Calculated properties

| Formula | Space group | System | Method | Remark | Result |
|---|---|---|---|---|---|
| hexagonal In3CuAg3(10-11) surface | P6_3/mmc, hexagonal | d_slab = 7.6 Å | optPBE-vdW | doubtful: it includes the strain energy of another functional's geometry | surface energy 0.70 J m-2 |
| monoclinic In5Pt11 | P2/m, monoclinic | Vac_Pt⁰ (site 3 of 7), 32-atom supercell | PBEsol | - | density of states within about 0.4 eV of the Fermi energy 0.433 states/eV per atom |
| orthorhombic In2Ca2SrGe | Cmcm, orthorhombic | - | r2SCAN | - | density of states within about 0.4 eV of the Fermi energy 0.416 states/eV per atom |
| tetragonal WAg2Se4 | I-42m, tetragonal | free-standing 2D crystal, 2-layer slab | rVV10 | - | me* 0.63 m₀ |
| monoclinic AlGaAsSb | Cm, monoclinic | Zn_Ga (site 1 of 3), substitution level 1/9 | r2SCAN | - | unit-cell edge length a 18.23 angstrom; length of lattice vector b 4.166 angstrom; c-axis lattice parameter 8.361 angstrom; mean dopant–neighbour distance over the 4 closest atoms 2.550 angstrom; volume change per atom -0.281 % |
| monoclinic PbCu4GeS4Se2 | Cm, monoclinic | - | TM | doubtful: it includes the strain energy of another functional's geometry | alloy formation enthalpy from the Imm2 parent compounds Cu2GeS2Se and Cu2PbS2Se 10.97 meV atom⁻¹ |
| Zr2WMoS8 | Pmm2 | Se substituting for S (next to 2 Mo and 1 Zr), 1 in 16 | GFN1-xTB (tight binding) | - | density of states within about 0.4 eV of the Fermi energy 0.512 states/eV per atom |
| tetragonal AlPt3 | P4/mbm, tetragonal | Zr_Al, substitution level 1/8 | r2SCAN | - | energy of substitution -1.14 eV |
| cubic TlCl(0 0 1) surface | Fm-3m, cubic | d_slab = 12.7 Å | LAK | - | VBM depth below vacuum 5.90 eV |
| tetragonal Ni2HfSi2(1 0 0) surface | P4/nmm, tetragonal | d_slab = 7.4 Å | PBEsol | - | WF 4.49 eV |
| CoNiCu3 | R3m | (11-20) surface, 5.0 Å film | HISS | - | computed bandgap 0.00 eV |
| tetragonal Co2Ru4NbTa | P4/mmm, tetragonal | - | PBEsol | - | density of states within about 0.4 eV of the Fermi energy 1.059 states/eV per atom |
| hexagonal Hf5Ge3 | P6_3/mcm, hexagonal | Al_Ge, substitution level 1/12 | PBEsol | - | density of states within about 0.4 eV of the Fermi energy 0.490 states/eV per atom |
| trigonal ZnCd3S2Te2(11-20) surface | P3m1, trigonal | d_slab = 6.4 Å | PBEsol+D3(BJ) | - | VBM depth below vacuum 5.71 eV |
| trigonal Zr4Ti3HfO4 | P3m1, trigonal | - | r2SCAN | - | density of states within about 0.4 eV of the Fermi energy 0.351 states/eV per atom; Voigt–Reuss–Hill shear modulus 103.5 GPa; Young's modulus (Voigt–Reuss–Hill average) 260.2 GPa; C11 321.5 GPa; C12 89.59 GPa; C13 116.7 GPa |
| rhombohedral Bi3S4 | R-3m, rhombohedral | - | LDA | - | density of states within about 0.2 eV of the Fermi energy 0.335 states/eV per atom |
| IrMn2 | - | (010) surface slab, thickness ~7 Å, Ru replacing the outermost Ir atoms | r2SCAN | - | total magnetic moment per atom 2.68 Bohr magnetons per atom |
| TaV2WTe8 | Imm2 | - | PBEsol+DMFT | - | largest persistent d-electron local moment in the paramagnet 0.809 μ_B; maximum short-time (τ = 0) d-shell moment 2.031 μ_B; quasi-particle mass in units of the bare band mass 1.584 |
| tetragonal Al3Ga4ZnSr2 | P-4m2, tetragonal | Al_Ga⁰ (site 1 of 3), 30-atom supercell, referenced to the pure elements | PBEsol | - | formation energy 0.28 eV |
| orthorhombic TaLaO4 | - | Rh_Ta, with 25% rhodium | PBEsol+SOC | - | total magnetization of the cell 1.975 μ_B; largest on-site spin moment 0.960 μ_B; largest single-atom μ_orb (magnitude) 0.049 μ_B |
| monoclinic AlGa4P3As2 | Cm, monoclinic | Al_As⁰ (next to 2 Al and 2 Ga), 30-atom supercell, referenced to the pure elements | r2SCAN | - | formation energy 3.65 eV |
| tetragonal CaSO4 | I4_1/a, tetragonal | Vac_Ca⁰, 24-atom supercell, referenced to the pure elements | r2SCAN | - | formation energy 11.38 eV |
| orthorhombic Ir5TaHf2 | Pbam, orthorhombic | - | BEEF-vdW | - | computed bandgap 0.00 eV |
| triclinic PtLa6Se3S2 | P-1, triclinic | Vac_Se⁰ (site 2 of 2), 36-atom supercell | BEEF-vdW | - | density of states within about 0.4 eV of the Fermi energy 0.783 states/eV per atom |